Calculated properties

compound, space group, theory, electron effective mass m* [mₑ]
MgSc2O4, R3m, DFT-LDA, 0.95